DFT results

Ru3RhSn8 in P422, +2% biaxial strain in the (100) plane, other dimensions held by DFT (PBEsol) (remark: without LO-TO splitting) → top optical phonon 214 cm⁻¹
Ga7PAs6 in I-4m2 by MACE-MPA-0 (machine-learned potential) → volume 23.2 Å³ per atom